First-principles data

Crystal; Space group; System; Theory; Remark; Result
Cd5SSe4; Imm2; (100) surface, 8.7 Å thick film; GGA-PBE; -; valence band maximum below the vacuum level 5.8 eV
B27 TiSi; -; (100) surface, 6.5 Å thick film; GGA-PBE; doubtful; density of states within about 0.2 eV of the Fermi energy 0.567 states/eV per atom
TiVO4; Cm; -; r²SCAN; doubtful: it includes the strain energy of another functional's geometry; alloy formation enthalpy from the C2/m parent compounds VO2 and TiO2 13.64 meV/atom
In4Ga2As3Sb3; C2; -; GGA-PBEsol; -; "density 5.628 g/cm^3; average distance from each atom to its closest neighbor 2.578 angstrom; lattice parameter a 18.40 angstrom; b 6.186 angstrom; unit-cell edge length c 6.162 angstrom; lattice parameter β (conventional cell) 90.40 °"
TaWSe2Te2; P3m1; -; PBE+D3(BJ); doubtful: the average over energy may be far from the value at the Fermi level itself, and can even change the other way; density of states within about 0.4 eV of the Fermi energy 0.438 states/eV per atom
Sn3PtSe8; P2/m; neutral Pt self-interstitial (Pt_i), 24-atom cell, μi = μi(pure element); PBE+D3(BJ); -; energy of formation 0.9 eV
K2SiF6; -; (110)-cut slab, thickness: approx. 12 Å; r²SCAN; -; valence band maximum below the vacuum level 8.8 eV
NbWS2Se2; P3m1; Bi-for-W substitution (Bi_W), 1 in every 4 substituted; PBE+D3(BJ); doubtful; density of states within about 0.4 eV of the Fermi energy 0.542 states/eV per atom